InGaZnO4 in the amorphous phase, O atom (bonded to 3 Ga; 2.96 Å from the defect) at interstitial H (charge +1; as a hydroxyl; nearest metals Ga at 2.4 Å, Ga at 2.5 Å, Zn at 2.7 Å, Ga at 3.0 Å and Ga at 3.1 Å) by r²SCAN (remark: not checked against measurements; a learned potential made the glass; without the cell's charged background, about 0.2 eV higher per unit of positive charge; with the core hole its sign may differ) -> initial-state oxygen 1s core-electron binding energy minus its mean value in the film without defects 0.16 eV, O 1s binding energy shift without final-state effects, relative to the same atom in the absence of the defect 0.03 eV
a-InZnO (In:Zn = 2:1), O atom (bonded to 3 In; 3.88 Å from the defect) at interstitial H (charge -1; as H on metal; nearest metals Zn at 1.6 Å, In at 2.1 Å, In at 3.1 Å, In at 3.6 Å and Zn at 3.6 Å) by r²SCAN (remark: not checked against measurements; a learned potential made the glass; usually not the lowest form at this charge; without the cell's charged background, about 0.2 eV higher per unit of positive charge; with the core hole its sign may differ) -> initial-state oxygen 1s core-electron binding energy minus its mean value in the film without defects -0.60 eV, O 1s binding energy shift without final-state effects, relative to the same atom in the absence of the defect -0.01 eV
ZnMe2 adsorbed on amorphous HfO2 with 6.7 OH per nm², 0.84 intact molecules per nm² by HSE06-D3//r2SCAN+rVV10 (remark: not checked against measurements; one small patch, and a learned potential made the glass) -> binding energy to the surface (negative if bound) -0.88 eV
alpha-quartz silicon(IV) oxide, Hf–H defect pair (Hf(Si)–H(i)), N↑ − N↓ equivalent to 1 μB at q = 0 and 0 μB at q = -1, higher-lying local minimum at q = -1 by HISS (remark: one charge is never the lowest (negative U); one vibration describes it poorly; such barriers missed their lab check, and real ones can be far lower) -> classical electron trapping barrier from configuration-coordinate potential energy curves, defect charge 0 before capture 0.54 eV, Marcus barrier height for electron trapping at the defect with charge 0 0.34 eV, Marcus hole-capture barrier, q = -1 1.02 eV
an isolated pair of neutral In and Ba atoms, lowest electronic state found, relative to the separate atoms by scalar-relativistic PBE0 (remark: not checked against measurements) -> interatomic potential at 1.4 Å 63.48 eV, interatomic potential at 1.5 Å 44.75 eV, interatomic potential at 1.6 Å 31.68 eV, interatomic potential at 1.8 Å 15.92 eV, interatomic potential at 2 Å 7.907 eV, interatomic potential at 2.2 Å 3.789 eV
amorphous Si3N4 film surface with NH2 and NH site densities of 4.3 and 4.3 nm⁻², respectively, tetrakis(dimethylamido)hafnium adsorbed on a full inhibitor layer of methanesulfonic acid (bound by MeSO3H + NH2* → CH3SO3* + NH3; 3.4 per nm²), less one molecule per cell,, slab cell with a surface area of 1.16 nm² by transition-state theory on ωB97M-V//r2SCAN+rVV10 (remark: not checked against measurements; one patch of a glass that a learned potential made; the slab has a lower form; with estimated vibrations) -> log10 of the first-order rate constant for molecular desorption in s⁻¹ at 150 °C 12.1
oxygen-deficient antipolar Pbca Hf0.5Zr0.5O2 with cation fractions of 6.25% Y and 3.12% Ti compensated by vacancies at 1.56% of the oxygen positions, zero stress, one Zr15Hf14Y2TiO63 special quasirandom structure (SQS) by LDA (remark: not checked against measurements) -> theoretical band gap (counting any defect levels) 3.23 eV
F-covered Si(111), reaction H2(g) + F* → H* + HF(g) (exchange with a surface group; the two bonds swap partners) at a surface Si atom, 1.15 nm² cell by transition-state theory on RPBE//r2SCAN+rVV10 (remark: not checked against measurements) -> log10(rate/s⁻¹) per free site from the gas at 1 Torr, 400 °C -13.0, log10(rate/s⁻¹) per free site from the gas at 1 Torr, 600 °C -9.0, log10(rate/s⁻¹) per free site from the gas at 1 Torr, 800 °C -6.5, log10(rate/s⁻¹) per free site from the gas at 1 Torr, 1000 °C -4.7
zinc-blende Ge0.5Si0.5, substitutional C impurity at the Si site (C(Si)), ordered structure, neutral charge state by r2SCAN + T-matrix and Boltzmann transport (remark: this method missed its lab check; the real, disordered material conducts heat much less well) -> κ_ph (T = 300 K, n_def = 1 × 10¹⁷ cm⁻³) 128 W/m·K, lattice thermal conductivity (LTC) with 1 × 10^18 defects/cm^3 at T = 300 K 127 W/m·K, κ_L at 300 K with 1 × 10¹⁹ defects/cm³ 121 W/m·K, lattice contribution to the thermal conductivity at 300 K with 1 × 10²⁰ defects per cm³ 91.1 W/m·K, phonon heat conductivity for 1 × 10²¹ defects per cubic centimeter at 300 K 46.3 W/m·K
dissociative (e,2e) reaction of gas-phase HfS leading to S⁺ and atomic Hf by CCSD(T)//ωB97X-D3(BJ) (remark: not checked against measurements; includes a large, rough spin-orbit shift; an atom's spin-orbit lowering may be too small) -> thermodynamic energy threshold E_thr at 0 K 16.28 eV
gas-phase dissociative ionization e⁻ + La(iPrCp) → La⁺ + iPrCp + 2 e⁻ by PBE0-D3(BJ)//ωB97X-D3(BJ) (remark: not checked against measurements; a ground state's spin is unsure; an atom's spin-orbit lowering may be too small) -> thermodynamic energy threshold E_thr at 0 K 9.52 eV
InP (indium monophosphide), O–vacancy defect pair (O(P)–V(In)), charge -2, atom: In with 1 O at 2.17 Å and 3 P at 2.58 Å, 2.2 Å from the defect by PBEsol ΔSCF on r2SCAN geometries (remark: such values missed their lab check, which had only other elements; one k-point can split like atoms by about 0.3 eV) -> In 3d XPS chemical shift relative to the defect-free host -0.17 eV